Formula & System & Theory & Remark & Result \\
\hline
α-cristobalite SiO2(101) with 4.9 single silanols per nm² & etch step (*O)3Si(SH) + H2O(g) → (*O)3Si(OH) + H2S(g) (H2O replacing SH), 1.63 nm² cell & HSE06-D3(BJ)//r2SCAN+rVV10 with a CCSD(T) cluster correction & not checked against measurements & ΔE_ads prior to reaction (< 0 when bound) -0.73 eV; ΔE_rxn with reactants and products at infinite separation -0.50 eV; reaction energy from separated reactants to adsorbed products -0.85 eV; E_des of the gaseous product 0.35 eV \\
Si0.5Ge0.5(100)-(2×1), with one Cl on each dimer atom & etch step (*Si)SiCl3 + HCl(g) → *SiH + SiCl4(g) (HCl breaking the last Si-Si back bond; once the site has reacted with 2 Cl2), 1.22 nm² cell & HSE06-D3(BJ)//r2SCAN+rVV10 & not checked against measurements; includes the strain of a crowded layer; one random arrangement of the alloy & ΔE_ads before reaction (negative if bound) -0.22 eV \\
mono-Cl-terminated Si(111), one Cl per top-layer Si & etch step (*Si)2SiCl2 + HCl(g) → (*Si)SiCl3 + *SiH (HCl breaking the Si-Si back bond; once the site has reacted with 1 HCl), 1.15 nm² cell & ωB97M-V//r2SCAN+rVV10 with a CCSD(T) cluster correction & not checked against measurements; includes the strain of a crowded layer & ΔE_ads before reaction (negative if bound) -0.15 eV; reaction energy relative to the separated reactants 0.10 eV \\
hydroxylated m-HfO₂(1̄11), OH_t = 2.3 nm⁻² and OH_br = 2.3 nm⁻² (t = terminal, br = bridging) & reaction O-H* + Si(nPr)Cl3 → O-Si(nPr)Cl2* + HCl (first ligand exchange), 1.31 nm² cell & r2SCAN+rVV10 & not checked against measurements; that state lies past the path's highest saddle & adsorption energy of the reactant before it reacts (negative values mean binding) -1.41 eV \\
β-Si₃N₄(0001) with mixed NH₂ (6.0 per nm²) and NH (6.0 per nm²) termination & reaction Hf-N-H* + BCl3 → Hf-N-BCl2* + HCl (next cycle's ligand exchange; following N-H* + HfCl4 → N-HfCl3* + HCl and then N-HfCl3* + NH3 → N-HfCl2(NH2)* + HCl and then N-HfCl2(NH2)* + NH3 → N-HfCl(NH2)2* + HCl and then N-HfCl(NH2)2* + NH3 → N-Hf(NH2)3* + HCl; the grafted Hf is bonded to one N and two NH2 of the surface), 1.50 nm² cell & RPBE//r2SCAN+rVV10 & not checked against measurements & adsorption energy of the reactant before it reacts (negative values mean binding) -1.08 eV; energy of the separated products relative to the separated reactants -1.08 eV; reaction energy from separated reactants to adsorbed products, before desorption -1.28 eV; energy required to desorb the gaseous product 0.20 eV \\
(111) surface of germanium with every outermost atom terminated by a single hydrogen atom & etch step (*Ge)3GeH + HCl(g) → (*Ge)3GeCl + H2(g) (HCl replacing H), 1.25 nm² cell & HSE06-D3(BJ)//r2SCAN+rVV10 with a ωB97M-V cluster correction & not checked against measurements & ΔE_ads prior to reaction (< 0 when bound) -0.13 eV; ΔE_rxn with reactants and products at infinite separation -0.69 eV; reaction energy from separated reactants to adsorbed products -0.74 eV; E_des of the gaseous product 0.05 eV \\
adsorbate-free c(4×4)β GaAs(001) & reaction H2S(g) → SH* + H* (dissociative adsorption) at the two atoms of one dimer (bare As and bare As), the dimer is the middle one of its block, 1.28 nm² cell & r2SCAN+rVV10 & not checked against measurements & adsorption energy of the reactant before it reacts (negative values mean binding) -0.21 eV; reaction energy from separated reactants to product 0.85 eV \\